Simulation summary

Formula, Symmetry, measured, Functional, Result
Cd2In2O5, R3m, -, PBEsol, Voigt–Reuss–Hill shear modulus 26.65 GPa; modulus of elasticity (Hill average) 74.89 GPa; elastic constant C11 175.9 GPa; elastic constant C12 133.5 GPa; elastic constant C13 92.71 GPa; elastic constant C33 194.9 GPa
BaRaPb2F8, P4/mmm, -, PBE0-1/3+SOC, "Voigt–Reuss–Hill shear modulus 24.21 GPa; modulus of elasticity (Hill average) 64.56 GPa; ω_max(Γ) of the simulation cell 328.8 cm-1; E_mix (ref. BaRa3F8 and BaPb3F8, both Pm-3m) 9.275 meV/atom; Poisson's ratio from the Hill-averaged bulk and shear moduli 0.334; polycrystalline longitudinal sound velocity 3.779 km/s"
In2Al2Sb3As, R3m, -, PBEsol, Voigt–Reuss–Hill shear modulus 24.79 GPa; modulus of elasticity (Hill average) 63.97 GPa; elastic constant C11 88.06 GPa; elastic constant C12 35.44 GPa; elastic constant C13 28.68 GPa; elastic constant C33 95.04 GPa
CuAgCdSnS4, I-4, -, PBEsol, "Voigt–Reuss–Hill shear modulus 20.23 GPa; modulus of elasticity (Hill average) 55.24 GPa; ω_max(Γ) of the simulation cell 329.7 cm-1; E_mix (ref. Cu2CdSnS4 and Ag2CdSnS4, both I-42m) -2.516 meV/atom; Poisson's ratio from the Hill-averaged bulk and shear moduli 0.365; polycrystalline longitudinal sound velocity 4.380 km/s"
Ti2MoCN2, I4/mmm, -, PET-OMAD-S (machine-learned potential), Voigt–Reuss–Hill shear modulus 155.1 GPa; modulus of elasticity (Hill average) 388.7 GPa; elastic constant C11 492.2 GPa; elastic constant C12 238.1 GPa; elastic constant C13 102.7 GPa; elastic constant C33 501.3 GPa
Hg5S2Se2Te, R3m, -, Stillinger-Weber (force field), Voigt–Reuss–Hill shear modulus 18.17 GPa; modulus of elasticity (Hill average) 48.99 GPa; elastic constant C11 76.90 GPa; elastic constant C12 42.46 GPa; elastic constant C13 40.03 GPa; elastic constant C33 86.77 GPa
ordered Zn0.75Cd0.25Se0.25S0.5Te0.25, Cm, -, Stillinger-Weber (force field), "Voigt–Reuss–Hill shear modulus 35.18 GPa; modulus of elasticity (Hill average) 91.30 GPa; ω_max(Γ) of the simulation cell 425.2 cm-1; E_mix (ref. Zn4SeS2Te and Cd4SeS2Te, both Cm) -15.80 meV/atom; Poisson's ratio from the Hill-averaged bulk and shear moduli 0.298; polycrystalline longitudinal sound velocity 4.942 km/s"
NbNi, P4/mmm, NbNi (amorphous): Young's modulus = 132 GPa (298 K), PET-OMat-S (machine-learned potential), Voigt–Reuss–Hill shear modulus 52.33 GPa; modulus of elasticity (Hill average) 143.0 GPa; elastic constant C11 311.0 GPa; elastic constant C12 103.9 GPa; elastic constant C13 124.3 GPa; elastic constant C33 277.4 GPa
YAgF4, P4/mmm, -, PET-MAD-S 1.6 (machine-learned potential), Voigt–Reuss–Hill shear modulus 37.02 GPa; modulus of elasticity (Hill average) 97.34 GPa; elastic constant C11 163.5 GPa; elastic constant C12 72.63 GPa; elastic constant C13 50.23 GPa; elastic constant C33 126.5 GPa
Ta3In, P4/mmm, -, PET-MAD-S 1.6 (machine-learned potential), Voigt–Reuss–Hill shear modulus 60.80 GPa; modulus of elasticity (Hill average) 159.7 GPa; elastic constant C11 186.6 GPa; elastic constant C12 112.2 GPa; elastic constant C13 120.2 GPa; elastic constant C33 212.2 GPa
InAlBP3, Cm, -, PET-MAD-S 1.6 (machine-learned potential), Voigt–Reuss–Hill shear modulus 56.89 GPa; modulus of elasticity (Hill average) 141.5 GPa; Poisson's ratio from the Hill-averaged bulk and shear moduli 0.243; Vickers hardness predicted by an empirical model 8.591 GPa; polycrystalline longitudinal sound velocity 6.782 km/s; shear sound speed (polycrystalline) 3.950 km/s
Cu2SiS3, Imm2, -, MACE-MPA-0 (machine-learned potential), Voigt–Reuss–Hill shear modulus 32.11 GPa; modulus of elasticity (Hill average) 84.75 GPa; Poisson's ratio from the Hill-averaged bulk and shear moduli 0.320; polycrystalline longitudinal sound velocity 5.560 km/s; shear sound speed (polycrystalline) 2.864 km/s; Θ_D (elastic) 365.9 K